{"formula": "CaFeO₆Si₂", "sg": "C2/c, #15", "case": "opposite spins on successive (001) layers", "xc": "r2SCAN", "magnetic moment [μB per atom]": 0.00}
{"formula": "plutonium diselenide", "sg": "P4/nmm, #129", "xc": "M06-SX", "magnetic moment [μB per atom]": 1.63}
{"formula": "MnSb₂Sr", "sg": "P4/nmm, #129", "case": "(001) biaxial strain, ε = -0.75%", "xc": "HISS", "magnetic moment [μB per atom]": 0.00}
{"formula": "CoFeSi", "sg": "Pnma, #62", "case": "(010) biaxial strain, ε = +1.2%", "xc": "N12", "magnetic moment [μB per atom]": 0.55}
{"formula": "Co₄In₃Y₂", "sg": "P3̄m1, #164", "xc": "AM05", "magnetic moment [μB per atom]": 0.34}
{"formula": "MnFeCo3Pd3", "sg": "P4mm", "xc": "optB88-vdW", "magnetic moment [μB per atom]": 1.49}
{"formula": "Co₆Ge₄Pd", "sg": "P3m1, #156", "xc": "vdW-DF2", "magnetic moment [μB per atom]": 0.31}
{"formula": "Cu2MnGa", "sg": "Fm-3m", "case": "spins up-up-down-down", "xc": "MS-B86bl", "magnetic moment [μB per atom]": 0.00}
{"formula": "CuO₂Sr", "sg": "Cmcm, #63", "case": "under uniaxial strain of -2% in the [010] direction", "xc": "PBEsol+SOC", "magnetic moment [μB per atom]": 0.05}
{"formula": "Hf3V5Zn2", "sg": "Amm2", "xc": "PBEsol", "magnetic moment [μB per atom]": 0.12}
{"formula": "C₁₆H₂₄Cl₄CuN₂", "sg": "C2, #5", "xc": "rVV10", "magnetic moment [μB per atom]": 0.02}
{"formula": "Co₅Pd", "sg": "P3̄m1, #164", "xc": "LAK", "magnetic moment [μB per atom]": 1.64}
{"formula": "CaH₅Ti", "sg": "Imma, #74", "xc": "vdW-DF2", "magnetic moment [μB per atom]": 0.13}
{"formula": "Co3CuNi2", "sg": "P3m1", "xc": "N12", "magnetic moment [μB per atom]": 0.94}
{"formula": "ordered CrBr₃.₅Cl₀.₅", "sg": "Cm, #8", "xc": "PBE0-1/3", "magnetic moment [μB per atom]": 0.40}
{"formula": "Ag₈Ti", "sg": "I4/mmm, #139", "xc": "PBEsol", "magnetic moment [μB per atom]": 0.14}
{"formula": "Mn₃O₄Sr", "sg": "Cmmm, #65", "xc": "r²SCAN+rVV10", "magnetic moment [μB per atom]": 1.43}
{"formula": "AlFeRh₂", "sg": "P4/mmm, #123", "case": "constrained to the FeRh₂In lattice", "xc": "WC", "magnetic moment [μB per atom]": 1.07}
{"formula": "CCrN₂Ti₂", "sg": "Fmm2, #42", "xc": "r²SCAN+rVV10", "magnetic moment [μB per atom]": 0.00}
{"formula": "F₆MgMn", "sg": "Fm3̄m, #225", "case": "AFM ↑↑↓↓", "xc": "r2SCAN", "magnetic moment [μB per atom]": 0.00}
{"formula": "Cl₆CsInV", "sg": "P312, #149", "case": "magnetic configuration: parallel", "xc": "HSE06", "magnetic moment [μB per atom]": 0.33}
{"formula": "F₆KMnV", "sg": "P312, #149", "xc": "HLE16", "magnetic moment [μB per atom]": 0.78}
{"formula": "europium hydride chloride", "sg": "P4/nmm, #129", "case": "under uniaxial strain of -0.5% in the [110] direction", "xc": "PBEsol+U", "magnetic moment [μB per atom]": 2.33}
{"formula": "Fe₂Nb", "sg": "Fd3̄m, #227", "xc": "revTPSS", "magnetic moment [μB per atom]": 0.95}